Computed values

Crystal, Space group, Case, Functional, Remark, Result
amorphous SiO₂ with a surface OH density of 4.1 nm⁻², -, "F atom (bonded to Ta; F-Ta 1.87 Å; one of 4 alike) of intact adsorbed TaF5, areal coverage of 0.69 per square nanometer", r2SCAN ΔSCF on r2SCAN+rVV10 geometries, "not checked against measurements; one small patch, and a learned potential made the glass; the surface is metastable, as it has a lower form", "F 1s BE shift from the 5-atom average of F bonded to Ta in gas-phase TaF₅ -1.61 eV; initial-state contribution to the F 1s core-level shift relative to F bonded to Ta in gaseous TaF₅, a mean over 5 such atoms -0.88 eV; final-state component of the F 1s core-level shift (CLS) vs. F bonded to Ta in gas-phase TaF₅, mean of 5 such atoms -0.73 eV"
ZrSiO4, I41/amd, "F on O's site next to P on Si's site, charge 0, atom: F with 2 Zr at 2.08 to 2.22 Å and 2 O at 2.41 to 2.47 Å, part of the defect", PBEsol ΔSCF on r2SCAN geometries, "such values missed their lab check, which had only other elements", F 1s XPS chemical shift vs. F on the O site (q = +1) -3.13 eV
adsorbate-free β-Si₃N₄(0001), -, "F atom (in BF2; bonded to B, and to Si of the surface) of reacted BF3 (split into BF2 (on N and Si) and F (on Si)), areal coverage of 0.67 per square nanometer", r2SCAN ΔSCF on r2SCAN+rVV10 geometries, "not checked against measurements; the surface is metastable, as it has a lower form; other products may be lower", "F 1s binding energy shift relative to F bonded to B in gas-phase BF₃ -0.06 eV; initial-state component of the F 1s binding energy shift with respect to F bound to B in gaseous BF₃ 2.47 eV; F 1s core-level shift minus its initial-state part, relative to F bonded to B in gas-phase BF₃ -2.53 eV"
clean monoclinic HfO₂(001) surface, -, "F atom (bonded to Si) of intact adsorbed SiF4, areal coverage of 0.95 per square nanometer", HSE06 ΔSCF on r2SCAN+rVV10 geometries, "not checked against measurements; the surface is metastable, as it has a lower form; at best metastable, as a reacted form is lower; a bond of the surface opens", F 1s binding energy shift relative to F bonded to Si in gas-phase SiF₄ -1.78 eV
"H/Si(100)-(2×1) (1 ML, one H per dimer atom)", -, "F atom (bonded to Si of the surface) of reacted hexafluorobutadiene (split into C4F5 (on Si) and F (on Si)), areal coverage of 0.85 per square nanometer", PBEsol ΔSCF on r2SCAN+rVV10 geometries, not checked against measurements; other products may be lower, "F 1s core-level shift vs. gas-phase C₄F₆ (F bonded to C, F–C bond length 1.35 Å) -3.29 eV"
"Ir(111), with a quarter layer of O in fcc hollows (2×2)", -, "F atom (in C4F5; bonded to C; F-C 1.37 Å; one of 4 alike) of reacted hexafluorobutadiene (split into F (on Ir) and C4F5 (on Ir and O)), coverage 0.98 per nm²", RPBE ΔSCF on r2SCAN+rVV10 geometries, not checked against measurements; other products may be lower, "core-level F 1s binding-energy shift (relative to F bonded to C in gaseous C4F6, a weighted mean over 6 such atoms, after adding the adsorbate-free surface's work function) -3.39 eV"
clean Si-Co-Si trilayer-terminated CoSi₂(111), -, "F atom (bonded to Ta, and to Si of the surface; one of 2 alike) of intact adsorbed TaF5, areal coverage of 0.91 per square nanometer", RPBE ΔSCF on r2SCAN+rVV10 geometries, "not checked against measurements; partly dissociated, with a bond stretched by over 18%", "ΔEB(F 1s) + Φ(adsorbate-free surface), relative to the average over 5 F bonded to Ta in gaseous TaF₅ -2.43 eV"
uncovered (0001) face of cobalt, -, "F atom (bonded to 3 Co of the surface) of the adsorbed product of the step WF6 → WF5* + F*, areal coverage of 1.19 per square nanometer", r2SCAN ΔSCF on r2SCAN+rVV10 geometries, not checked against measurements; the product may have lower forms, "F 1s binding energy shift relative to F bonded to W in gas-phase WF₆ (work function of the adsorbate-free surface added) -4.60 eV; F 1s BE shift, initial-state part (adsorbate-free surface WF added, reference: F bonded to W in gas-phase WF₆) -1.41 eV; electronic relaxation part of the work-function-corrected fluorine 1s XPS shift vs. F attached to W in WF₆ vapour (Φ of the adsorbate-free surface added) -3.19 eV"
monoclinic ZrO2, P21/c, "Y on Zr's site next to interstitial F, charge -2, atom: F with 2 Zr at 2.22 to 2.28 Å, 7 O at 2.35 to 2.78 Å and 1 Y at 2.43 Å, part of the defect", r2SCAN ΔSCF, "such values missed their lab check, which had only other elements", "F 1s XPS chemical shift vs. F on the O site (q = +1) -2.01 eV; initial-state term of ΔEB(F 1s) (reference: F on the O site, defect charge +1) -1.89 eV; core-hole screening contribution to the F 1s binding-energy shift with respect to substitutional F_O with charge +1 -0.12 eV"
hydroxyl-terminated bixbyite In₂O₃(111) with 3.4 bridging OH groups per square nanometer, -, "F atom (bonded to In of the surface; accepting 2 H bonds from O) of reacted HF (split into F (on In) and H (on O)), areal coverage of 0.56 per square nanometer", r2SCAN ΔSCF on r2SCAN+rVV10 geometries, not checked against measurements; other products may be lower, "F 1s binding energy shift relative to F bonded to H in gas-phase HF -6.49 eV; initial-state component of the F 1s binding energy shift with respect to F bound to H in gaseous HF -2.77 eV; F 1s core-level shift minus its initial-state part, relative to F bonded to H in gas-phase HF -3.72 eV"
"hydroxylated hexagonal La2O3(0001), with 10.0 OH per nm²", -, "F atom (in F5W; bonded to W; F-W 1.90 Å; one of 2 alike) of the adsorbed product of the step O-H* + WF6 → O-WF5* + HF, coverage 0.83 per nm²", r2SCAN ΔSCF on r2SCAN+rVV10 geometries, "not checked against measurements; one of several forms of this termination; the surface is metastable, as it has a lower form; the product may have lower forms; a little less sure, as it converged slowly", "F 1s binding energy shift relative to F bonded to W in gas-phase WF₆ -5.63 eV; F 1s core-level shift minus its initial-state part, relative to F bonded to W in gas-phase WF₆ -1.19 eV"
ordered Hf₀.₅Zr₀.₅O₂, Pc, "(La_{Hf}–F_{O}) defect complex, polar orthorhombic phase, Hf and Zr in alternate (001) planes, charge 0, on the O site with 2 Hf at 2.04 to 2.13 Å and 1 Zr at 2.17 Å, atom: F with 1 Hf at 2.10 Å, 1 Zr at 2.26 Å, 1 La at 2.44 Å and 3 O at 2.57 to 2.71 Å, part of the defect", PBEsol ΔSCF on r2SCAN geometries, "such values missed their lab check, which had only other elements", F 1s XPS chemical shift vs. F on the O site (q = +1) -0.17 eV